Calculated properties

* hydroxylated rutile SnO$_2$(110) at terminal and bridging OH coverages of 4.7 and 4.7 per nm², reaction (O)2Sn(NMe2)2* + H2O → (O)2Sn(NMe2)(OH)* + HNMe2 (co-reactant's ligand exchange; following O-H* + Sn(NMe2)4 → O-Sn(NMe2)3* + HNMe2 and then O-H* + O-Sn(NMe2)3* → (O)2Sn(NMe2)2* + HNMe2; the grafted Sn is bonded to two O of the surface), in-plane supercell area 1.29 nm²: HSE06-D3(BJ)//r2SCAN+rVV10 (remark: r2SCAN+rVV10 missed its lab check on barriers; a lower path may exist; sensitive to the slab's thickness; the starting fragment isn't quite the equation's) activation barrier (from the adsorbed state) 0.59 eV, transition-state energy (relative to the separated reactants) -0.14 eV, reverse barrier (from the adsorbed products) 0.87 eV, overall barrier (largest rise from any state to a later one, desorption included) 0.90 eV
* clean Cu(110) compared with amorphous HfO$_2$ with an OH density of 6.7 nm⁻², initial uptake of tetrakis(dimethylamido)hafnium after the inhibitor butanethiol (100 Pa; a full layer wherever it stays), precursor partial pressure 10 Pa: transition-state theory on r2SCAN+rVV10 (no better than guessing on published processes) (remark: this method missed its lab check on sticking probabilities; first steps on ideal surfaces, not a film's selectivity; one patch of a glass that a learned potential made; the limits are for a further step that takes 1 s or no time; this approach missed its lab check on selectivity; uptake on Cu(110) is rough; uptake on HfO2 may be too low) lower limit of log10 of the uptake rate on Cu(110) over that on HfO2 (150 °C) -44.4, lower limit of log10 of the uptake rate on Cu(110) over that on HfO2 (250 °C) -37.7, upper limit of log10 of the uptake rate on Cu(110) over that on HfO2 (150 °C) -31.1, upper limit of log10 of the uptake rate on Cu(110) over that on HfO2 (250 °C) -24.8
* β-Si$_3$N$_4$(0001) slab terminated by 6.0 OH and 6.0 NH per square nanometer of surface, Hf atom (in Cl3Hf; bonded to 3 Cl, and to O of the surface) of the adsorbed product of the step O-H* + HfCl4 → O-HfCl3* + HCl, at a coverage of 0.67/nm²: r2SCAN ΔSCF on r2SCAN+rVV10 geometries (remark: its lab check passed, but had no case like this; the surface is metastable, as it has a lower form; its calibration, in a metal, may not carry over; the product may have lower forms; less sure, as electrons probably drifted into a level that the hole pulls down; less sure for a transition metal in a compound) core-level Hf 4f7/2 binding energy (from the vacuum level of the adsorbate-free surface, calibrated to one measured line) 23.40 eV
* amorphous In-Zn mixed oxide with a molar In-to-Zn ratio of 1:5, O atom (bonded to 2 In and 2 Zn at 2.08 to 2.21 Å), defect-free quenched configuration #1: LAK on r2SCAN geometries (remark: such values missed their lab check; a learned potential made the glass) quadrupole coupling C_Q of ¹⁷O 3.26 MHz
* bare RuAl(110), C atom (bonded to 2 H and C, and to 2 Ru of the surface) of intact adsorbed C2H4, coverage 1.00 per nm²: r2SCAN ΔSCF on r2SCAN+rVV10 geometries (remark: not checked against measurements) core-level C 1s binding-energy shift (relative to C bonded to 2 H and C in gaseous C2H4, after adding the adsorbate-free surface's work function) -1.63 eV, initial-state part of the C 1s shift (relative to C bonded to 2 H and C in gaseous C2H4, after adding the adsorbate-free surface's work function) 1.91 eV, final-state (screening) part of the C 1s shift (relative to C bonded to 2 H and C in gaseous C2H4, after adding the adsorbate-free surface's work function) -3.54 eV
* fluorite-type cobalt disilicide, Cr-on-Co substitution: r²SCAN (remark: not checked against measurements) slope of the formation energy with tensile strain under uniaxial stress along [100] (maximum over orientations) 50 meV/%
* Ta_5 cluster on α-cristobalite SiO$_2$(101) with 4.9 single silanols per nm², without surface reaction: PBEsol (remark: the same calculation in r2SCAN+rVV10 missed its lab check; may include a change of the surface itself; rests on an intact structure that is metastable against reacting with the surface; the flat form may be barely stable, or a saddle; the flat form isn't level) energy of the heaped or upright form less the flat-lying form -2.84 eV
* hydroxylated α-Al2O3(0001), with 15.3 bridging OH per nm², surface O atom (bonded to H and Al, and to W of the adsorbate; donating an H bond to O; 0.5 Å above the adsorbate-free surface's top heavy atom) beside intact adsorbed WF6, coverage 0.73 per nm²: r2SCAN+rVV10 (remark: a bond of the surface opens) bond length O-H 1.05 Å, bond length O-Al 2.03 Å, bond length O-W (to the adsorbate) 1.96 Å, hydrogen-bond length from H to its acceptor (donated to O) 1.54 Å
* SiF$_3$* → SiF$_2$* + F* on Ru(0001): RPBE//rev-vdW-DF2 activation barrier from the adsorbed reactant 1.11 eV
* missing O atom with 2 H atoms added, near the boundary of amorphous HfO$_2$ on amorphous InGaZn$_4$O$_7$, d$_{int}$ = 0.6 Å (in a-InGaZn$_4$O$_7$, from interface #1): HSE06 (remark: one site in one model; the glass itself may hold the carrier; the passivant doesn't stay bonded at the defect; a nearby site is lower; a lower state of another sort isn't counted; this method missed its lab check) transition level above valence band of amorphous InGaZn4O7 (+4/+2) 2.19 eV
* otherwise H-passivated Si(001)-(2×1) surface, band of the bend of GeH bonded to Cl and two Si (the lower in wavenumber of 2 such; one mode per cell) at the reacting site before the step Cl* + H* → HCl(g) (with one atom from each of two neighbouring top atoms that aren't dimerised (GeH-Cl and GeH-H); each site atom also has an outer H), 2.4 nm² per periodic cell: PBEsol (remark: not checked against measurements; rough, from few k-points) infrared intensity (per cell, summed over both in-plane directions) 1200 km/mol
* non-crystalline InGaZnO$_4$, O atom (bonded to 2 In and 1 Ga; 2.68 Å from the defect) at an O vacancy (charge 0; the missing O was bonded to 1 In, 1 Ga and 1 Zn; nearest metals In at 1.6 Å, Ga at 1.6 Å, Zn at 2.7 Å, Zn at 3.1 Å and Ga at 3.4 Å): r²SCAN (remark: not checked against measurements; a learned potential made the glass; with the core hole its sign may differ) initial-state O 1s binding-energy shift (relative to its element's mean in the defect-free film) -0.56 eV, initial-state O 1s binding-energy shift (relative to the same atom without the defect) -0.14 eV
* the gas-phase abstraction ScCl3 + H → ScCl2 + HCl: transition-state theory with Eckart tunneling on r2SCAN-D4//ωB97X-D3(BJ) (remark: not checked against measurements; in ωB97M-V at 300 °C it's limited by the products' separation, so only an upper bound; overstated, as the saddle lies below the reactants) log10 of the rate constant in cm³ molecule⁻¹ s⁻¹ (100 °C, high-pressure limit) -19.6, log10 of the rate constant in cm³ molecule⁻¹ s⁻¹ (200 °C, high-pressure limit) -17.1, log10 of the rate constant in cm³ molecule⁻¹ s⁻¹ (300 °C, high-pressure limit) -15.4, log10 of the rate constant in cm³ molecule⁻¹ s⁻¹ (400 °C, high-pressure limit) -14.3
* the aqueous cleavage of the Si-O bond of Si(NHSiH3)(OSiH3)(OH)-OSiH3 (a cluster model of silicon oxynitride) by HF with H3O⁺, 3 further explicit waters, etchant at 1 mol/L, its parts already together, associative path: r2SCAN-D4/SMD//B3LYP-D4 (remark: this method missed its lab check) Gibbs energy barrier at 25 °C (largest rise from the reactants or any minimum reached first) 47.3 kJ/mol, log10 of the Eyring rate per bond in s⁻¹ (25 °C, 1 mol/L of preassociated etchant) 4.5
* Re(0001) with a terrace F density of 3.8 per nm², etch step *ReF + *F → ReF2(g) (the Re is an adatom, and takes F from the terrace), 1.05 nm² slab cell: RPBE//r2SCAN+rVV10 (remark: not checked against measurements) activation barrier 0.41 eV, reverse barrier (from the adsorbed products) 0.78 eV
* the gas-phase ion-pair formation e⁻ + AlH(nPr) → Al(nPr)⁺ + H⁻ + e⁻: r2SCAN-D4//ωB97X-D3(BJ) (remark: not checked against measurements) thermochemical threshold energy at 0 K 8.68 eV